Simulation summary

r2SCAN+rVV10 gives octafluorocyclobutane adsorbed on bare Cu2O(111) (coverage 0.81 × 10¹⁴ cm⁻², molecular state) (remark: the surface is metastable, as it has a lower form) a net Bader charge on the adsorbate of -0.07 e and a vacuum level shift on adsorption of -0.21 eV. transition-state theory on HSE06-D3(BJ)//r2SCAN+rVV10 gives the reaction RuO4 → RuO4* (in which the surface's Si-N bond parts) on amorphous Si3N4 with 4.3 NH2 and 4.3 NH per 100 Å² of surface (lateral cell area 1.16 nm², under 10 Pa of gas) (remark: r2SCAN+rVV10 missed its lab check on sticking probabilities; an unconfirmed saddle; its edge-sharing tetrahedra may be unusually reactive; one patch of a glass that a learned potential made; the slab has a lower form; with estimated vibrations) a log10 of the reaction probability per collision (250 °C) of -10.7. RPBE on r2SCAN geometries gives Ti at an W site in a-W36Si14N50 (site average) (remark: not checked against measurements; a learned potential made the glass) a substitution energy (against bulk Ti and bulk W) of -2.28 eV. RPBE//rev-vdW-DF2 gives NiI2 adsorbed on Ni-terminated δ-Ni2Si(100) (axes b < a < c) (remark: the same calculation in rev-vdW-DF2 missed its lab check on binding energies; some starts fell apart, so it may be short-lived) a harmonic free energy of adsorption at 10 Pa (200 °C) of -1.98 eV, a harmonic free energy of adsorption at 10 Pa (300 °C) of -1.70 eV and a harmonic free energy of adsorption at 10 Pa (400 °C) of -1.43 eV. PBEsol gives Be-alloyed rock-salt MgO containing 1 Be in place of Mg per 16 formula units ((111) film coherently strained by +2% in plane, Cm space group) (remark: not checked against measurements) a strain energy relative to the stress-free cell of 15.8 meV per formula unit and a mean in-plane stress (positive if tensile) of 6.6 GPa. PBEsol ΔSCF on HSE06 geometries gives an O atom (bonded to 1 Si at 1.59 Å and 1 Al at 1.74 Å with an angle of 117°; 5.3 Å into the amorphous Al2SiO5 from the interface at the N face (000-1) of GaN) in a stack of Al2SiO5-covered GaN(0001) (remark: atoms' shifts narrowly missed their lab check; one small model of the interface) a core-level O 1s binding-energy shift (relative to the mean line inside the amorphous Al2SiO5) of -0.91 eV, an initial-state part of the O 1s shift (relative to the mean line inside the amorphous Al2SiO5) of -0.93 eV and a final-state (screening) part of the O 1s shift (relative to the mean line inside the amorphous Al2SiO5) of 0.02 eV. ωB97M-V//ωB97X-D3(BJ) gives the unimolecular decomposition RuF3(OH)⁻ → OH + RuF3⁻ in vacuum (remark: not checked against measurements) a dissociation energy at 0 K of 3.67 eV. HSE06 gives a Si dangling bond (backed by three Si, a centre of the Pb family) with added OH near the interface of SiO2 on (001)-oriented Si (structure model 3) (0.9 angstroms inside the silicon from interface 1) (remark: one site in one model; the site was built around H, so may be tight; a lower structure may be missing; includes a wider rearrangement of the stack; not checked against measurements) a binding energy (positive if bound) relative to a free OH radical (charge 0 before and after) of 5.17 eV, a binding energy (positive if bound) relative to a free OH radical (Fermi level at the VBM of Si) of 5.17 eV, a binding energy (positive if bound) relative to a free OH radical (Fermi level at mid-gap of Si) of 5.17 eV and a binding energy (positive if bound) relative to a free OH radical (Fermi level at the CBM of Si) of 4.89 eV.